| crystal | space group | case | theory | result |
|---|---|---|---|---|
| Al3Ta5C | #193 | compare: mixture | RPBE against the same mixture relaxed again | RPBE formation energy with respect to the mixture of competing phases 39 meV/atom |
| Ba8Sr7Bi8In8RhO48 | P1 | - | B3LYP | V/N 15.3 Å3/atom |